With DFT-r2SCAN, we obtain for Ir₇Pt [Fmm2, No. 42] (-3% uniaxial strain parallel to [001]) a near-Fermi-level density of states (DOS, window half-width ≈ 0.2 eV) of 1.190 states/eV per atom, a strain energy Es of 21.47 meV per atom and a σ (uniaxial, tension positive) of -16.23 GPa. Calculations on TiNbNi₂Zn₂ [P3̄m1, No. 164] (+1.5% equibiaxial strain in (0001)) with WC yield a near-Fermi-level density of states (DOS, window half-width ≈ 0.2 eV) of 0.501 states/eV per atom. With DFT-r2SCAN, we obtain for KTcBr₆ [R3̄, No. 148] (remark: doubtful: a missing or small moment may come from starting with too little spin, or none) a near-Fermi-level density of states (DOS, window half-width ≈ 0.2 eV) of 1.367 states/eV per atom. Calculations on IrRu₇ [Fm3̄m, No. 225] with vdW-DF yield a near-Fermi-level density of states (DOS, window half-width ≈ 0.2 eV) of 1.020 states/eV per atom. Calculations on B₂AsN [R3m, No. 160] with DFT (LDA) yield a near-Fermi-level density of states (DOS, window half-width ≈ 0.2 eV) of 0.056 states/eV per atom. Calculations on Pb₄HgTe₅ [I4/mmm, No. 139] (+2% equibiaxial strain in (001)) with r2SCAN+rVV10 (remark: doubtful: the average over energy may be far from the value at the Fermi level itself, and can even change the other way) yield a near-Fermi-level density of states (DOS, window half-width ≈ 0.2 eV) of 0.167 states/eV per atom. With PBEsol+SOC, we obtain for U2Ru2Ga [P4/mbm] a near-Fermi-level density of states (DOS, window half-width ≈ 0.2 eV) of 2.021 states/eV per atom. With vdW-DF-cx, we obtain for Ba₄AsS₃ [Pm3̄m, No. 221] a near-Fermi-level density of states (DOS, window half-width ≈ 0.2 eV) of 0.528 states/eV per atom. Calculations on Ba₂TiNbO₆ [P4/mmm, No. 123] ([100]–[001] shear strain: +3.38%) with r2SCAN+rVV10 yield a near-Fermi-level density of states (DOS, window half-width ≈ 0.2 eV) of 0.212 states/eV per atom. Calculations on CoAg2CuIn2 [P3m1] with DFT-PBEsol yield a near-Fermi-level density of states (DOS, window half-width ≈ 0.2 eV) of 0.657 states/eV per atom, a spin polarization near EF of -45.71 % and a largest local magnetic moment (spin contribution) of 0.766 μ_B. With v2-sregTM, we obtain for Cr₃B₄ [Immm, No. 71] a near-Fermi-level density of states (DOS, window half-width ≈ 0.2 eV) of 0.637 states/eV per atom. Calculations on TiIr₂Ga [I4/mmm, No. 139] (-3% uniaxial strain parallel to [001]) with vdW-DF-cx yield a near-Fermi-level density of states (DOS, window half-width ≈ 0.2 eV) of 0.253 states/eV per atom and a Fermi-surface average of vF of 6.743 10⁵ m/s.